First-principles data

tetragonal Cs4TlCl5 (I4), [100] axis strained uniaxially by +2.4%
functional: SevenNet-l3i5+D3(BJ) (machine-learned potential)
strain energy per atom: 1.130 meV/atom
uniaxial stress (+ tensile, − compressive): 0.393 GPa

orthorhombic SrAlSi (Cmcm)
functional: optB86b-vdW
mean density of states in a window of roughly ±0.2 eV centred on E_F: 0.508 states/eV per atom

Ca2MnNi2 (C2/m)
functional: PET-OMat-S (machine-learned potential)
arithmetic mean of the Voigt and Reuss shear moduli: 31.01 GPa
Hill-averaged Young's modulus: 78.37 GPa
Poisson's ratio ν_H in the Hill approximation: 0.264
longitudinal sound speed in the polycrystalline material: 4.725 km/s
speed of sound (shear waves, polycrystal): 2.677 km/s
Debye temperature Θ_D from the average sound velocity: 329.9 K

orthorhombic MoPt5 (Cmmm), at the lattice parameters of FePt5
functional: HSE06 hybrid DFT
remark: without LO-TO splitting
highest phonon wavenumber at q = 0 (without LO–TO splitting): 195 cm⁻¹

NbGa (Cmcm), -1.5% biaxial strain in the (010) plane
functional: HSEsol
remark: doubtful: the average over energy may be far from the value at the Fermi level itself, and can even change the other way
mean density of states in a window of roughly ±0.2 eV centred on E_F: 0.188 states/eV per atom

orthorhombic TiIr (Pnma)
functional: r2SCAN meta-GGA
formation energy: -0.9 eV per atom

CrPd4Au (Pmmm)
functional: r2SCAN meta-GGA
lattice constant a: 2.840 Å
length of lattice vector b: 3.827 Å
lattice constant c: 8.431 Å
mass density: 12.22 g/cm³
⟨d_NN⟩: 2.729 Å
average distance between Cr and its 12 nearest neighbours: 2.752 Å

tetragonal MgY2SiO6 (I4/m)
functional: r2SCAN meta-GGA
remark: without LO-TO splitting
highest phonon wavenumber at q = 0 (without LO–TO splitting): 814 cm⁻¹